## In2Al2NAs3 in P-4m2
GFN1-xTB (tight binding) results
lowest Γ-point phonon frequency excluding acoustic modes (imaginary reported as negative): -39.17 cm^-1

## tetragonal AlNaTe2 in No. 115
PET-MAD-S 1.6 (machine-learned potential) results
lowest Γ-point phonon frequency excluding acoustic modes (imaginary reported as negative): 56.60 cm^-1

## tetragonal KHI2 in No. 140
PBEsol+D3(BJ) results
lowest Γ-point phonon frequency excluding acoustic modes (imaginary reported as negative): 27.28 cm^-1

## rhombohedral Bi3AsSe6 in No. 160, -1% equibiaxial strain in (0001)
SevenNet-0+D3(BJ) (machine-learned potential) results
lowest Γ-point phonon frequency excluding acoustic modes (imaginary reported as negative): -35.49 cm^-1